Simulation summary

DFT (PBE) gives cubic strontium hafnate (-0.8% uniaxial strain along [110]) a strain energy E_s of 0.713 meV per atom and a uniaxial stress (tension positive) of -1.852 GPa.
MACE-MPA-0 (machine-learned potential) gives corundum-type Mg4O9Ta2 (+2.4% biaxial strain in the (11-20) plane, other dimensions held) a strain energy E_s of 13.14 meV per atom and an average in-plane stress (σ_xx + σ_yy)/2 (tensile > 0) of 7.465 GPa.
EAM (force field) predicts that Fe4Ni3Pt [P4/mmm] (+4.5% shear strain between [001] and [110]) has a strain energy E_s of 7.011 meV per atom and a τ of 4.332 GPa.
GFN1-xTB (tight binding) gives Mo2S3Se [P3m1] (+0.5% uniaxial strain along [11-20]) (remark: doubtful: it relaxed to a cell whose proportions differ from the given one's by over 8%) a strain energy E_s of 0.199 meV per atom and a uniaxial stress (tension positive) of 0.663 GPa.
DFT (LDA) predicts that Cu3S2Se2Ta [Cmm2] (+1% biaxial strain in the (001) plane) has a strain energy E_s of 1.334 meV per atom and an average in-plane stress (σ_xx + σ_yy)/2 (tensile > 0) of 1.148 GPa.
DFT (PBEsol) predicts that Ta2O5 (tantalum(V) oxide) [Pmm2] (+3% biaxial strain in the (001) plane) has a strain energy E_s of 26.27 meV per atom and an average in-plane stress (σ_xx + σ_yy)/2 (tensile > 0) of 11.64 GPa.
DFT (PBE) gives Ba2HfO6Zr [P4/mmm] (+1.5% uniaxial strain along [001]) a strain energy E_s of 2.719 meV per atom and a uniaxial stress (tension positive) of 3.634 GPa.
PBE+D3(BJ) predicts that BiSbSeTe2 [Cm] (+4.5% biaxial strain in the (001) plane) has a strain energy E_s of 19.33 meV per atom and an average in-plane stress (σ_xx + σ_yy)/2 (tensile > 0) of 2.078 GPa.
DFT (r2SCAN) predicts that β-silver(I) telluride (-0.8% biaxial strain in the (010) plane) has a strain energy E_s of 0.941 meV per atom and an average in-plane stress (σ_xx + σ_yy)/2 (tensile > 0) of -0.816 GPa.
MACE-MPA-0 (machine-learned potential) gives Ba3HfO9Ti2 [P4mm] (-1% uniaxial strain along [001]) (remark: doubtful) a strain energy E_s of 0.424 meV per atom and a uniaxial stress (tension positive) of -1.098 GPa.
bond-order (force field) predicts that Cd2SeTe [P3m1] (-1.5% biaxial strain in the (0001) plane) has a strain energy E_s of 2.809 meV per atom and an average in-plane stress (σ_xx + σ_yy)/2 (tensile > 0) of -1.084 GPa.
DFT (PBEsol) gives half-Heusler BiNiY (-1.5% biaxial strain in the (001) plane) a strain energy E_s of 6.811 meV per atom and an average in-plane stress (σ_xx + σ_yy)/2 (tensile > 0) of -3.343 GPa.
MACE-MPA-0 (machine-learned potential) gives CdMgO4Zn2 [Pmm2] (-3% biaxial strain in the (100) plane, other dimensions held) a strain energy E_s of 20.16 meV per atom and an average in-plane stress (σ_xx + σ_yy)/2 (tensile > 0) of -8.616 GPa.
PET-MAD-S 1.6 (machine-learned potential) predicts that HfSi4Ti3 [Pmn2_1] (-1% biaxial strain in the (001) plane) has a strain energy E_s of 2.960 meV per atom and an average in-plane stress (σ_xx + σ_yy)/2 (tensile > 0) of -3.143 GPa.
PET-MAD-S 1.6 (machine-learned potential) predicts that GeSiN2O [Cm] (-1% uniaxial strain along [100]) has a strain energy E_s of 0.739 meV per atom and a uniaxial stress (tension positive) of -1.813 GPa.
rigid-ion Morse (force field) predicts that GeSi2O6 [C2] (+1% biaxial strain in the (001) plane) has a strain energy E_s of 0.627 meV per atom and an average in-plane stress (σ_xx + σ_yy)/2 (tensile > 0) of 0.722 GPa.